First-principles data

When GaCl3 adsorbed on the clean Cu(111) surface (coverage 1.14 per nm², reacted: split into GaCl (on Cu) and 2 × Cl (on Cu), 2 Ga-Cl bonds opened) is calculated with vdW-DF2, the shortest bond from adsorbate Ga to surface Cu is 2.55 Å.